First-principles data

Crystal  Case  Theory  Remark  Result
free pair of neutral krypton and platinum atoms  collision: head-on, energy: CM frame, electronic state: lowest found  scalar-relativistic PBE0  not checked against measurements; lacks spin-orbit coupling, which matters here  distance of closest approach (at 1 eV) 2.033 Å; distance of closest approach (at 3 eV) 1.879 Å; distance of closest approach (at 10 eV) 1.667 Å; distance of closest approach (at 30 eV) 1.442 Å; distance of closest approach (at 100 eV) 1.179 Å
free pair of neutral fluorine and tantalum atoms  collision: head-on, energy: CM frame, electronic state: lowest found  scalar-relativistic MP2  not checked against measurements  distance of closest approach (at 300 eV) 0.690 Å; distance of closest approach (at 1000 eV) 0.4915 Å; distance of closest approach (at 3000 eV) 0.3364 Å
free pair of neutral nitrogen and niobium atoms  collision: head-on, energy: CM frame, electronic state: lowest found  scalar-relativistic LDA  not checked against measurements  distance of closest approach (at 1 eV) 1.239 Å; distance of closest approach (at 3 eV) 1.209 Å; distance of closest approach (at 10 eV) 1.131 Å; distance of closest approach (at 30 eV) 1.001 Å; distance of closest approach (at 100 eV) 0.815 Å; distance of closest approach (at 300 eV) 0.624 Å
free pair of neutral chlorine and lead atoms  collision: head-on, energy: CM frame, electronic state: lowest found  scalar-relativistic LDA  not checked against measurements  distance of closest approach (at 300 eV) 0.863 Å; distance of closest approach (at 1000 eV) 0.623 Å; distance of closest approach (at 3000 eV) 0.4348 Å
free pair of neutral titanium and cadmium atoms  collision: head-on, energy: CM frame, electronic state: lowest found  scalar-relativistic MP2  not checked against measurements  distance of closest approach (at 1000 eV) 0.603 Å; distance of closest approach (at 3000 eV) 0.4155 Å
free pair of neutral titanium and tellurium atoms  collision: head-on, energy: CM frame, electronic state: lowest found  scalar-relativistic CCSD(T)  not checked against measurements  distance of closest approach (at 1 eV) 1.917 Å; distance of closest approach (at 3 eV) 1.839 Å; distance of closest approach (at 10 eV) 1.669 Å; distance of closest approach (at 100 eV) 1.141 Å; distance of closest approach (at 300 eV) 0.863 Å; distance of closest approach (at 1000 eV) 0.611 Å
an isolated pair of neutral Y and Cd atoms  lowest electronic state found, head-on collision, by centre-of-mass energy  scalar-relativistic PBE0  not checked against measurements  distance of closest approach (at 1000 eV) 0.687 Å; distance of closest approach (at 3000 eV) 0.484 Å
free pair of neutral strontium and antimony atoms  collision: head-on, energy: CM frame, electronic state: lowest found  scalar-relativistic Hartree-Fock  not checked against measurements  distance of closest approach (at 1 eV) 2.630 Å; distance of closest approach (at 3 eV) 2.350 Å; distance of closest approach (at 10 eV) 1.938 Å; distance of closest approach (at 30 eV) 1.591 Å; distance of closest approach (at 100 eV) 1.244 Å; distance of closest approach (at 300 eV) 0.953 Å
an isolated pair of neutral Nb and Ru atoms  lowest electronic state found, head-on collision, by centre-of-mass energy  scalar-relativistic LDA  not checked against measurements  distance of closest approach (at 1000 eV) 0.673 Å; distance of closest approach (at 3000 eV) 0.4775 Å
free pair of neutral scandium and iridium atoms  collision: head-on, energy: CM frame, electronic state: lowest found  scalar-relativistic r2SCAN  not checked against measurements; lacks spin-orbit coupling, which matters here  distance of closest approach (at 1 eV) 1.556 Å; distance of closest approach (at 3 eV) 1.517 Å; distance of closest approach (at 10 eV) 1.419 Å; distance of closest approach (at 30 eV) 1.270 Å; distance of closest approach (at 100 eV) 1.055 Å
free pair of neutral cobalt and antimony atoms  collision: head-on, energy: CM frame, electronic state: lowest found  scalar-relativistic ωB97M-V  not checked against measurements  distance of closest approach (at 1 eV) 1.910 Å; distance of closest approach (at 3 eV) 1.798 Å; distance of closest approach (at 10 eV) 1.602 Å; distance of closest approach (at 30 eV) 1.372 Å; distance of closest approach (at 100 eV) 1.102 Å; distance of closest approach (at 300 eV) 0.861 Å
an isolated pair of neutral C and Mo atoms  lowest electronic state found, head-on collision, by centre-of-mass energy  scalar-relativistic Hartree-Fock  not checked against measurements  distance of closest approach (at 1 eV) 1.472 Å; distance of closest approach (at 3 eV) 1.363 Å; distance of closest approach (at 10 eV) 1.203 Å; distance of closest approach (at 30 eV) 1.027 Å; distance of closest approach (at 100 eV) 0.813 Å; distance of closest approach (at 300 eV) 0.609 Å
an isolated pair of neutral Cl and Zn atoms  lowest electronic state found, head-on collision, by centre-of-mass energy  scalar-relativistic PBE0  not checked against measurements  distance of closest approach (at 1 eV) 1.653 Å; distance of closest approach (at 3 eV) 1.570 Å; distance of closest approach (at 10 eV) 1.405 Å; distance of closest approach (at 30 eV) 1.192 Å; distance of closest approach (at 100 eV) 0.920 Å; distance of closest approach (at 300 eV) 0.701 Å
free pair of neutral calcium and selenium atoms  collision: head-on, energy: CM frame, electronic state: lowest found  scalar-relativistic Hartree-Fock  not checked against measurements  distance of closest approach (at 1 eV) 2.034 Å; distance of closest approach (at 3 eV) 1.913 Å; distance of closest approach (at 10 eV) 1.675 Å; distance of closest approach (at 30 eV) 1.373 Å; distance of closest approach (at 100 eV) 1.056 Å; distance of closest approach (at 300 eV) 0.784 Å
an isolated pair of neutral Kr and Ba atoms  lowest electronic state found, head-on collision, by centre-of-mass energy  scalar-relativistic Hartree-Fock  not checked against measurements  distance of closest approach (at 1 eV) 2.868 Å; distance of closest approach (at 3 eV) 2.456 Å; distance of closest approach (at 10 eV) 2.049 Å; distance of closest approach (at 30 eV) 1.684 Å; distance of closest approach (at 100 eV) 1.293 Å; distance of closest approach (at 300 eV) 0.972 Å
free pair of neutral selenium and rubidium atoms  collision: head-on, energy: CM frame, electronic state: lowest found  scalar-relativistic Hartree-Fock  not checked against measurements  distance of closest approach (at 1000 eV) 0.620 Å; distance of closest approach (at 3000 eV) 0.4349 Å